## a shorted capacitor of wurtzite ZnO (0001) between Al(111) electrodes, 8 cation planes thick, fcc Al strained to fit the film, single domain, at the interface that the polarization points toward
r2SCAN+rVV10 results
remark: not checked against measurements; an electrode reconstructed; an interface reacted; the film reconstructed here
distance from the film's outermost cations to the electrode's first plane: 2.89 Å
buckling of the electrode's first plane: 1.64 Å
Bader charge of the nearer half of the electrode: 21.64 e/nm²
mean Bader charge of the film's outermost O: -1.75 e
greatest height of the film's O beyond its outermost cations: 3.03 Å

## Pca2₁ Hf0.5Zr0.5O2 with 12.5% Ti on the cation sites, coherently strained (111) film, 0% biaxial, disorder represented by one Hf14Zr14Ti4O64 quasirandom cell, single ferroelectric domain, 1-axis long, 3-axis parallel to the fluorite-referenced polarization
r2SCAN results
remark: not checked against measurements
elastic constant C44: 83 GPa
elastic constant C55: 67 GPa
elastic constant C66: 114 GPa

## (212) twin boundary of C11b-MoSi2
r2SCAN results
radius of the largest interstitial hole, to the nearest nucleus: 2.10 Å

## gaseous TiClI⁺, doublet, cation of: chloroiodotitanium
ωB97X-D3(BJ) results
Hirshfeld charge on the Ti atom: 0.86 e
Hirshfeld charge on the Cl atom: -0.01 e
Hirshfeld charge on the I atom: 0.15 e
Hirshfeld spin population on the Ti atom: 1.05
Hirshfeld spin population on the Cl atom: -0.01
Hirshfeld spin population on the I atom: -0.04

## amorphous Ga-Zn oxide (Ga:Zn = 1:5), Zn atom (bonded to 5 O at 2.01 to 2.11 Å), defect-free, quenched sample 2
LAK on r2SCAN geometries results
remark: such values missed their lab check; a learned potential made the glass
quadrupole coupling C_Q of ⁶⁷Zn: 14.5 MHz

## a-SiN:H with 20 at.% H (Si44N62H26 model), reaction Si-H + H2O → Si-OH + H2 of one molecule with one Si-H bond, at one 1.49 Å bond picked for a low transition state, with the attacked Si bonded to 1 H and 3 N, and the leaving H to 1 Si, before the molecule comes
r2SCAN+rVV10 results
remark: the glass is a bond-switching model
Bader charge of the attacked Si: 3.00 e
Bader charge of the leaving H: -0.69 e

## SrTiO3 perovskite (2 Al_Ti + 1 O vacancy per 8 f.u.), lowest arrangement found, stress-free, space group Amm2, pseudocubic axes a ≤ b ≤ c
LDA results
remark: the same calculation in PBEsol on the r2SCAN+rVV10 structure missed its lab check
optical permittivity along a: 5.54
optical permittivity along b: 5.54
optical permittivity along c: 5.63

## 4H-SiC with a nitrided SiO2 dielectric on its polar faces, O vacancy (charge +2; 2.0 Å into the amorphous SiO2 from the interface at the Si face (0001) of 4H-SiC; nearest its centre are O at 1.6 Å, Si at 1.9 Å and C at 2.2 Å) in a stack
PBEsol on HSE06 geometries results
remark: atoms' shifts narrowly missed their lab check; one small model of the interface; atoms move off their sites
initial-state N 1s binding-energy shift caused by the defect (one atom 2.9 Å from the defect's centre): 0.99 eV
initial-state O 1s binding-energy shift caused by the defect (one atom 3.0 Å from the defect's centre): 1.12 eV
initial-state Si 2p binding-energy shift caused by the defect (one atom 3.0 Å from the defect's centre): 1.16 eV
initial-state N 1s binding-energy shift caused by the defect (one atom 3.2 Å from the defect's centre): 0.04 eV
initial-state O 1s binding-energy shift caused by the defect (one atom 3.3 Å from the defect's centre): 0.49 eV
initial-state O 1s binding-energy shift caused by the defect (one atom 3.4 Å from the defect's centre): 1.28 eV

## h-boron nitride, B-site Sc (Sc_{B})
DD-RSH-CAM results
distance from the Sc atom to its nearest neighbour, N (charge +1): 1.93 Å
displacement of the Sc atom from the lattice site (charge +1): 1.18 Å
distance from the Sc atom to its nearest neighbour, N (charge 0): 1.93 Å
displacement of the Sc atom from the lattice site (charge 0): 1.01 Å
distance from the Sc atom to its nearest neighbour, N (charge -1): 1.96 Å
displacement of the Sc atom from the lattice site (charge -1): 1.04 Å

## wurtzite gallium mononitride in P63mc, No. 186, N-site Si (Si_{N}), total magnetization (μB): 1 for q = +2, 2 for q = +1, metastable minimum for q = +1
r2SCAN results
remark: it has rearranged away from the named sites; one charge is never the lowest (negative U); the same atoms are lower as another defect; a lower electronic state was found; such barriers missed their lab check, and real ones can be far lower
classical capture barrier from the configuration-coordinate curves (electron capture at charge +2): 0.00 eV
Marcus capture barrier (electron capture at charge +2): 0.00 eV
classical capture barrier from the configuration-coordinate curves (hole capture at charge +1): 0.85 eV
Marcus capture barrier (hole capture at charge +1): 0.50 eV

## amorphous InGaZnO4 (cooled at 3 K/ps), O atom (neighbours Ga at 1.87 Å (which has 5 O), In at 2.10 Å (5 O), In at 2.12 Å (4 O); 2.5 Å from the defect) at an O vacancy holding two H (charge 0; as two H on metals; the missing O was bonded to 3 In and 1 Zn; nearest metals Zn at 1.9 Å, In at 2.2 Å, In at 2.2 Å, In at 2.3 Å and Ga at 3.1 Å)
r2SCAN ΔSCF results
remark: not checked against measurements; a learned potential made the glass
core-level O 1s binding-energy shift (relative to its element's mean in the defect-free film): -0.21 eV

## cubic nickel disilicide (NiSi2) in Fm-3m, No. 225, Si-site Ge (Ge_{Si})
r2SCAN results
remark: not checked against measurements; the real crystal may never be dilute in its defects
formation energy relative to that of Ge's most stable site (extreme Ni-rich limit, where a native defect costs no energy): 0.00 eV
formation energy relative to that of Ge's most stable site (extreme Si-rich limit, where a native defect costs no energy): 0.00 eV
formation energy relative to that of Ge's most stable site (chemical potentials midway between their two extremes): 0.00 eV